Task: estimate the hybrid DFT (HSE06) result for Cd2Hg2MgSe5 (space group No. 119).
Answer: cell volume per atom 28.6 Å^3/atom